First-principles data

Ru2Pd3Sb5 (Pnma); r²SCAN+rVV10; formation enthalpy: -0.32 eV per atom
Fe9Pd9Pt8 (No. 83); r2SCAN meta-GGA; magnetization M: 1.35 μ_B/atom
Hg3Sb2Se3 (No. 160); r²SCAN+D4; V/N: 29.9 Å³/atom
Mg3MnRu3Sb3O20 (No. 35); r2SCAN meta-GGA; shear elastic modulus: 102 GPa; Young's modulus: 261 GPa
HfWSi (No. 62), (210) surface; r2SCAN meta-GGA; E_vac − E_F: 4.49 eV
Li3CaCuS3 (No. 160); HSE06 hybrid DFT; theoretical minimum direct band gap: 3.30 eV
Pt2NiGa (No. 139); r2SCAN meta-GGA; formation enthalpy: -0.45 eV per atom
BiPtAlSe4 (No. 8); r²SCAN+rVV10; theoretical band-gap energy: 0.47 eV
LiMnAs (P4/nmm); r²SCAN+rVV10; shear elastic modulus: 33 GPa; Young's modulus: 78 GPa
LaSnTaO6 (No. 149); r²SCAN+rVV10; V/N: 14.1 Å³/atom
orthorhombic SiP (No. 36); r²SCAN+rVV10; formation enthalpy: -0.17 eV per atom [experiment: formation enthalpy -15 kcal/mol]
YGa3O6 (Pbca); r2SCAN meta-GGA; V/N: 12.0 Å³/atom